At the DFT-HSE06 level, the point defect Sc_Zr in baddeleyite (zirconium oxide) (charge 0, spin 1/2, about C1 symmetry, nucleus: Sc with 7 O at 2.06 to 2.35 Å, part of the defect, 2.2 Å from the atom with the most spin) (remark: transition-metal guests' couplings missed their lab check; a lower, rearranged state exists) shows a smallest-magnitude principal value of the ⁴⁵Sc hyperfine tensor of -11.6 MHz, an eigenvalue of the hyperfine matrix A(⁴⁵Sc) with the middle absolute value of -12.1 MHz, an eigenvalue of the hyperfine matrix A(⁴⁵Sc) with the largest absolute value of -12.7 MHz and a core-polarization contribution to the ⁴⁵Sc isotropic hyperfine coupling constant of 1.25 MHz. According to DFT-HSE06, the point defect Sc_Ti in anatase (titania) (charge 0, spin 1/2, about C2v symmetry, nucleus: Sc with 6 O at 2.03 to 2.24 Å, part of the defect, 2.24 Å from the atom with the most spin) (remark: transition-metal guests' couplings missed their lab check; a lower, rearranged state exists) has a smallest-magnitude principal value of the ⁴⁵Sc hyperfine tensor of -9.31 MHz, an eigenvalue of the hyperfine matrix A(⁴⁵Sc) with the middle absolute value of -9.62 MHz, an eigenvalue of the hyperfine matrix A(⁴⁵Sc) with the largest absolute value of -10.2 MHz and a core-polarization contribution to the ⁴⁵Sc isotropic hyperfine coupling constant of 0.67 MHz. At the DFT-HSE06 level, the V_O-Sc_Hf associate in monoclinic hafnium dioxide (charge +2, spin 1/2, on the O site with 3 Hf at a mean 2.08 Å, about C1 symmetry, nucleus: Sc with 6 O at 2.04 to 2.17 Å, part of the defect, 2.17 Å from the atom with the most spin) (remark: transition-metal guests' couplings missed their lab check) shows a smallest-magnitude principal value of the ⁴⁵Sc hyperfine tensor of -9.05 MHz, an eigenvalue of the hyperfine matrix A(⁴⁵Sc) with the middle absolute value of -13.7 MHz, an eigenvalue of the hyperfine matrix A(⁴⁵Sc) with the largest absolute value of -14.7 MHz and a core-polarization contribution to the ⁴⁵Sc isotropic hyperfine coupling constant of 1.29 MHz.